Calculated properties

Crystal  System  Method  E_vac − E_F [eV]
B2 LaZn  (1 1 0)-oriented surface, 8.0 Å thin film  PBE  3.1